First-principles data

crystal	symmetry	case	theory	remark	Co-Fe bond length (most elongated bond of this type) under a shear strain of 21% [angstrom]	Co-Fe bond length (most elongated bond of this type) under a shear strain of 24.5% [angstrom]	Co-Fe bond length (most elongated bond of this type) under a shear strain of 28% [angstrom]	Co-Fe bond length (most elongated bond of this type) under a shear strain of 31.5% [angstrom]
CoFe	Pm-3m, #221	in shear on (110) along [001], other stresses relaxed	GGA-PBEsol	past the first instability in PBEsol	2.745	2.803	2.861	2.916